Calculated properties

* antiperovskite Ti3TlN, neutral thallium monovacancy, supercell size: 35 atoms: PBE average outward displacement of the defect's nearest neighbors -0.011 Å, largest displacement of a host atom 0.028 Å